Q: What does r2SCAN give for AlB3P4 (Amm2)?
A: The mean electron mass is 0.32 electron masses.

Q: What does PBEsol give for O6Sn2TiZr (Pmm2) (on the lattice of Pb2ZrTiO6)?
A: The mean electron mass is 0.32 electron masses.